First-principles data

[DFT-PBEsol] Cs2AgGaCl6 (space group No. 123), at p = 3 GPa: change in volume = -7.584 %
[DFT-PBE] In2PN (space group P3m1), at 3 GPa: change in volume = -3.540 %
[DFT-PBEsol] InBNP (space group No. 156), at p = 8 GPa: change in volume = -5.168 %
[r2SCAN+D3(BJ)] Sn2SSe3 (space group No. 164), at p = 0.5 GPa: change in volume = -1.780 %
[PBE+D3(BJ)] WSTe (space group No. 160), at p = 4 GPa: change in volume = -5.584 %
[PBE+D3(BJ)] Bi2Sb2S3Se3 (space group R3m), at 3 GPa: change in volume = -6.064 %
[DFT-PBE] hcp magnesium (space group No. 194), at p = 0.5 GPa: change in volume = -1.345 %
[DFT-PBE] Mg4Zn3O7 (space group No. 160), at p = 2 GPa: change in volume = -1.228 %
[DFT-PBEsol] hexagonal InGaO3, at p = 3 GPa: change in volume = -1.530 %
[DFT-PBE] KCo2In9 (space group No. 191), at p = 1 GPa: change in volume = -1.962 %
[DFT-r2SCAN] TlBiSe2 (space group R-3m), at 6 GPa: change in volume = -10.88 %
[DFT-PBEsol] Fe3Co2Cu7 (space group P-4m2), at 4 GPa: change in volume = -2.068 %
[r2SCAN+D3(BJ)] germanium carbide (space group No. 194), at p = 1.5 GPa: change in volume = -4.620 %
[DFT-PBEsol] CsAgO (space group No. 139), at p = 6 GPa: change in volume = -16.32 %
[DFT-PBEsol] YAgOSe (space group No. 160), at p = 12 GPa: change in volume = -11.31 %
[DFT-r2SCAN] Pb4C3Ge (space group P-4m2), at 4 GPa: change in volume = -4.871 %